Simulation summary

GGA-PBEsol predicts that a (010)-oriented surface of As$_5$Ga$_6$P [Cm] (11.9 Å film) has a calculated VBM–CBM gap of 0.84 eV. HSE gives Ba2ZnAsSb [P21/m] a calculated VBM–CBM gap of 0.94 eV. HSE predicts that a (10-11)-oriented surface of Cu$_3$Si$_2$ [R-3m] (4.6 Å film) has a calculated VBM–CBM gap of 0.00 eV. HSE gives a (10-10)-oriented surface of Pd$_6$Sb$_3$Y$_2$ [P-62m] (13.1 Å film) a calculated VBM–CBM gap of 0.00 eV. HSE predicts that the (110) surface of Pd5Ag4Zn [P4/mmm] (4.0 Å film) has a calculated VBM–CBM gap of 0.00 eV. HSE gives FMnRaSb [P4/nmm] (remark: not the ground state) a calculated VBM–CBM gap of 0.00 eV. GGA-PBEsol gives a (010)-oriented surface of CoNi$_2$Te$_2$ [Ibam] (5.2 Å film) a calculated VBM–CBM gap of 0.00 eV. HSE gives MgRh2Zn3 [P21/m] a calculated VBM–CBM gap of 0.00 eV.